| crystal | case | functional | remark | result |
|---|---|---|---|---|
| HF-induced Si-Br cleavage in Si(SiH3)3-Br (halogen-etched Si cluster model, aqueous) | 1 further explicit water, etchant at 1 mol/L, associative path | LC-ωPBE-D3(BJ)/SMD//B3LYP-D4 | this method missed its lab check | free energy of the pre-reaction complex with respect to the isolated reactants at 25 °C 33.1 kJ mol⁻¹; G_rel of the Si–F bond-forming, H-transfer transition state TS1 (25 °C, zero at separated reactants) 41.6 kJ mol⁻¹; free energy of the adduct intermediate relative to the isolated reactants at 25 °C 41.3 kJ mol⁻¹; Gibbs free energy change from the separated reactants to the product complex at 25 °C 29.8 kJ mol⁻¹ |
| the aqueous oxidation of the Si-Si bond of SiH2(OH)-Si(SiH3)3 (a cluster model of silicon) by H2O2 | 3 further explicit waters, etchant at 1 mol/L, multistep oxidation | ωB97M-V/C-PCM//B3LYP-D4 | this method missed its lab check | free energy of the pre-reaction complex with respect to the isolated reactants at 25 °C 25.1 kJ mol⁻¹; G_rel of the Si–O bond-forming, H-transfer transition state TS1 (25 °C, zero at separated reactants) 77.2 kJ mol⁻¹; G_rel of intermediate 2 (adduct, 25 °C, reference: reactants at infinite separation) 37.4 kJ mol⁻¹; Gibbs energy of the third transition state relative to the separated reactants (Si-O forms, Si-Si breaks, O-O breaks and H transfer, 25 °C) 86.2 kJ/mol; Gibbs free energy change from the separated reactants to the product complex at 25 °C -481.2 kJ mol⁻¹ |
| the aqueous oxidation of the Si-H bond of Si(SiH3)2F-H (a cluster model of silicon) by HO2⁻ | 3 further explicit waters, etchant at 1 mol/L, multistep oxidation | r2SCAN-D4/SMD//B3LYP-D4 | this method missed its lab check | free energy of the pre-reaction complex with respect to the isolated reactants at 25 °C 11.0 kJ mol⁻¹; free energy of the adduct intermediate relative to the isolated reactants at 25 °C -25.3 kJ mol⁻¹; free energy of the second transition state (H–O bond forming, Si–H and O–O bonds breaking, hydrogen transfer) with respect to the isolated reactants at 25 °C -12.3 kJ mol⁻¹; Gibbs free energy change from the separated reactants to the product complex at 25 °C -451.0 kJ mol⁻¹ |
| the aqueous cleavage of the Si-Si bond of SiH3-SiH3 (a cluster model of silicon) by NH3 | 3 further explicit waters, etchant at 1 mol/L, direct path with no adduct | ωB97M-V/SMD//B3LYP-D4 | this method missed its lab check | free energy of the pre-reaction complex with respect to the isolated reactants at 25 °C 29.1 kJ mol⁻¹; G_rel of the intermediate after bond scission and attachment of a new group to the center (25 °C, reference: separated reactants) 128.9 kJ mol⁻¹; ΔG(TS2, 2 H transfers) vs. separated reactants at 25 °C 143.9 kJ mol⁻¹; Gibbs free energy change from the separated reactants to the product complex at 25 °C -41.5 kJ mol⁻¹ |
| aqueous cleavage of the Si-O bond of Si(CH(CH3)2)(OH)2-OSiH3 (a cluster model of a low-k film or a silane's monolayer) by water (helped by H3PO4) | 3 additional explicit water molecules, 1 M etchant, associative mechanism | ωB97M-V/SMD//B3LYP-D4 | this method missed its lab check | free energy of the pre-reaction complex with respect to the isolated reactants at 25 °C 14.0 kJ mol⁻¹; G_rel of the Si–O bond-forming, H-transfer transition state TS1 (25 °C, zero at separated reactants) 100.3 kJ mol⁻¹; free energy of the adduct intermediate relative to the isolated reactants at 25 °C 97.8 kJ mol⁻¹; Gibbs free energy change from the separated reactants to the product complex at 25 °C 49.1 kJ mol⁻¹ |
| Si–H cleavage of SiHF2-H by F⁻ (in water) | 3 additional explicit water molecules, 1 M etchant, associative mechanism | DLPNO-CCSD(T)/CBS//B3LYP-D4 plus ωB97M-V/SMD solvation | this method missed its lab check | free energy of the pre-reaction complex with respect to the isolated reactants at 25 °C 28.4 kJ mol⁻¹; free energy of the adduct intermediate relative to the isolated reactants at 25 °C -14.8 kJ mol⁻¹; Gibbs energy of the second transition state relative to the separated reactants (Si-O forms, Si-H breaks and 3 H transfers, 25 °C) 92.0 kJ/mol; Gibbs free energy change from the separated reactants to the product complex at 25 °C -110.2 kJ mol⁻¹ |
| the aqueous cleavage of the Si-O bond of Si(CH3)3-OSi(OH)3 (a cluster model of a silylated oxide or low-k film) by OH⁻ with N(CH3)4⁺ | 3 further explicit waters, etchant at 1 mol/L, its parts already together, associative path | ωB97M-V/SMD//B3LYP-D4 | this method missed its lab check | free energy of the pre-reaction complex with respect to the isolated reactants at 25 °C -18.6 kJ mol⁻¹; Gibbs free energy of the first transition state (Si-O bond formation) relative to the separated reactants at 25 °C 65.5 kJ mol⁻¹; free energy of the adduct intermediate relative to the isolated reactants at 25 °C 48.5 kJ mol⁻¹; Gibbs energy of the Si–O cleavage transition state (TS2) at 25 °C measured from the reactants at infinite separation 49.5 kJ mol⁻¹; Gibbs free energy change from the separated reactants to the product complex at 25 °C -7.3 kJ mol⁻¹ |
| In–N bond scission in In(OH)2(H2O)-NH2, a molecular model of InN, via acidic hydrolysis with H3O⁺ in water | 3 more waters included explicitly, 1 mol dm⁻³ etchant, proceeds by hydrolysis | r2SCAN-D4/SMD//B3LYP-D4 | this method missed its lab check; includes the metal's uptake of water; the metal may hold too few waters | free energy of the pre-reaction complex with respect to the isolated reactants at 25 °C -44.9 kJ mol⁻¹; free energy barrier to In–N bond breaking measured from the isolated reactants at 25 °C 3.4 kJ mol⁻¹; Gibbs free energy change from the separated reactants to the product complex at 25 °C -34.3 kJ mol⁻¹ |